1. YZnSbO (P4/nmm): MACE-MPA-0 (machine-learned potential) min. optical phonon freq. at Γ (imag. as negative) 41.50 cm-1
2. Zn$_{4}$S$_{3}$Se (P$\bar{4}$m2), under 8 GPa: HSE06 min. optical phonon freq. at Γ (imag. as negative) 61.14 cm-1
3. Al$_{5}$PAs$_{2}$Sb$_{2}$ (Imm2): PET-OMat-S (machine-learned potential) min. optical phonon freq. at Γ (imag. as negative) 60.13 cm-1, lattice thermal conductivity at 300 K, averaged over x, y and z 27.23 W m⁻¹ K⁻¹, average lattice thermal conductivity of the isotopically pure crystal at 300 K 27.65 W m⁻¹ K⁻¹
4. VTiCN (R3m), under 7.5 GPa: HISS min. optical phonon freq. at Γ (imag. as negative) 212.7 cm-1
5. RuRh4Ti5 (P4/mmm): PBEsol min. optical phonon freq. at Γ (imag. as negative) 60.78 cm-1
6. Y$_{2}$Ag$_{2}$Te (P$\bar{6}$m2), lattice fixed to that of Y$_{2}$Cu$_{2}$Te: PBEsol min. optical phonon freq. at Γ (imag. as negative) -96.10 cm-1
7. PtRuNi$_{2}$Si$_{2}$ (P4mm): r2SCAN min. optical phonon freq. at Γ (imag. as negative) 107.1 cm-1
8. CrVO4-type InVO$_{4}$: r2SCAN min. optical phonon freq. at Γ (imag. as negative) 107.7 cm-1
9. InGa$_{4}$As$_{5}$ (Imm2): PBEsol min. optical phonon freq. at Γ (imag. as negative) 50.53 cm-1, lattice thermal conductivity at 300 K, averaged over x, y and z 17.60 W m⁻¹ K⁻¹, average lattice thermal conductivity of the isotopically pure crystal at 300 K 17.73 W m⁻¹ K⁻¹
10. Pd$_{3}$FeAg$_{2}$ (P4/mmm): HSEsol min. optical phonon freq. at Γ (imag. as negative) 76.45 cm-1
11. Ruddlesden-Popper Ba$_{2}$SnO$_{4}$ (I4/mmm), under uniaxial strain of +2% in the [110] direction, other dimensions fixed: r2SCAN min. optical phonon freq. at Γ (imag. as negative) 81.58 cm-1, mean electronic dielectric constant ε$_{∞}$ 3.992, static refractive index n(0) averaged over directions 1.998
12. BaMg$_{4}$GeSi$_{2}$ (P4/mmm): PET-OMat-S (machine-learned potential) min. optical phonon freq. at Γ (imag. as negative) 93.36 cm-1
13. KCdClBr$_{2}$ (P2$_{1}$/m): r2SCAN min. optical phonon freq. at Γ (imag. as negative) 41.16 cm-1, mean electronic dielectric constant ε$_{∞}$ 3.070, static refractive index n(0) averaged over directions 1.752
14. Pt$_{5}$Cd (P4/mmm): PBEsol min. optical phonon freq. at Γ (imag. as negative) 46.97 cm-1
15. GeSiO$_{4}$ (Cmmm), under 4 GPa: PBEsol min. optical phonon freq. at Γ (imag. as negative) 175.7 cm-1, lattice thermal conductivity at 300 K, averaged over x, y and z 55.19 W m⁻¹ K⁻¹, average lattice thermal conductivity of the isotopically pure crystal at 300 K 58.18 W m⁻¹ K⁻¹
16. NbVW (P-3m1), +3.6% shear strain between [0001] and [1-100]: HISS (remark: doubtful: it relaxed to a cell whose proportions differ from the given one's by over 8%) min. optical phonon freq. at Γ (imag. as negative) 123.8 cm-1
17. LiNbOsSi (F$\bar{4}$3m): SevenNet-l3i5+D3(BJ) (machine-learned potential) min. optical phonon freq. at Γ (imag. as negative) 159.8 cm-1
18. Zn2InNO2 (Cmc21): PBE0 min. optical phonon freq. at Γ (imag. as negative) 94.24 cm-1
19. BaGe$_{2}$ (P$\bar{3}$m1): rev-vdW-DF2 min. optical phonon freq. at Γ (imag. as negative) 101.3 cm-1
20. InB$_{5}$P$_{4}$As$_{2}$ (P3m1): PET-OMat-S (machine-learned potential) min. optical phonon freq. at Γ (imag. as negative) 29.91 cm-1
21. Co$_{2}$SbAsS$_{2}$ (P2$_{1}$), uniaxial strain ∥ [001]: +3%: HISS min. optical phonon freq. at Γ (imag. as negative) 135.2 cm-1
22. Ga$_{7}$AlN$_{8}$ (P3m1): r2SCAN min. optical phonon freq. at Γ (imag. as negative) 62.71 cm-1, lattice thermal conductivity at 300 K, averaged over x, y and z 152.8 W m⁻¹ K⁻¹, lattice thermal conductivity perpendicular to the c axis at 300 K 177.7 W m⁻¹ K⁻¹, c-axis lattice thermal conductivity at 300 K 103.1 W m⁻¹ K⁻¹, average lattice thermal conductivity of the isotopically pure crystal at 300 K 176.6 W m⁻¹ K⁻¹
23. BaZrAs$_{2}$O$_{8}$ (P$\bar{3}$m1): PBEsol0 min. optical phonon freq. at Γ (imag. as negative) -43.15 cm-1
24. SrGeSb$_{2}$O$_{8}$ (C2/m): HSE06 min. optical phonon freq. at Γ (imag. as negative) -42.41 cm-1